First-principles data

Experiment gives HgS (F-43m) a C11 of 81.3 GPa (β, 300 K) and a C44 of 26.4 GPa (cubic). Experiment gives HgS (cinnabar, P3121) a transverse speed of sound of 1.27 km/s. Experiment gives HgS (phase not stated) a Debye temperature of 152 K (calorimetric, extrapolated to 0 K). At the LDA level, metacinnabar (mercury sulfide) shows a Voigt–Reuss–Hill shear modulus of 13.22 GPa, an E_VRH of 37.42 GPa, a stiffness matrix element C11 of 82.63 GPa, a stiffness matrix element C44 of 20.94 GPa, an aggregate shear-wave velocity VS of 1.301 km/s and a Debye temperature derived from elastic moduli of 150.8 K.
At the PBEsol level, Fe3CoPt4 in C2/m, monoclinic (uniaxial strain ∥ [001]: +0.5%) shows a net spin moment of 1.54 μ_B/atom.
Experiment gives Mg2SiO4 (forsterite, Pnma) at ambient pressure a band gap of 8.4 eV (single crystal). At the r2SCAN level, magnesium orthosilicate in Pbam, orthorhombic (pressure: 7.5 GPa) shows a calculated bandgap energy of 5.86 eV.
At the PBEsol level, a 2D sheet of germanium selenide (uniaxially strained by +1.2% along a shortest lattice vector) shows a lowest ω_opt(Γ) (< 0 if imaginary) of 53.42 cm⁻¹.
At the LAK level, TiMo2S3Se3 in P3m1, trigonal (remark: doubtful: it includes the strain energy of another functional's geometry) shows a formation energy of -0.88 eV/atom.
According to PBEsol, AgCu7O4 in C2/m, monoclinic (+4.5% (001) biaxial strain) has a maximum first-shell O–neighbour separation r_max of 1.863 Å and a strain component in the direction normal to (001) of -7.507 %.
At the PET-OMat-S (machine-learned potential) level, Mg5ZnO6 in Cmmm, orthorhombic (pressure: 5 GPa) shows a volume of 9.4 Å3/atom.
According to PBE, titanium nitride in P6_3/mmc, hexagonal (in the unit cell of MoN) has a mean NN distance of 2.179 Å and an average nearest-neighbor distance at the 6-coordinate Ti site of 2.179 Å.
According to WC, HfZr2TiO8 in Pm, monoclinic (-1.5% (001) biaxial strain) has a calculated bandgap energy of 3.46 eV.
According to PBE, 2H-LiNbS2 in P6_3/mmc, hexagonal (pressure: 2 GPa) (remark: without LO-TO splitting) has an ω_max(Γ) of 461 cm⁻¹.
According to SevenNet-l3i5 (machine-learned potential), rhombohedral BiFeO3 in R3c (+1% biaxial strain in the (0001) plane) has an E_strain of 2.085 meV atom⁻¹ and an average in-plane stress (tensile positive) of 2.592 GPa.
According to LDA, Ti2NiAl3 in Pmm2, orthorhombic has an average DOS within approximately ±0.4 eV of the Fermi level of 0.769 states/eV per atom.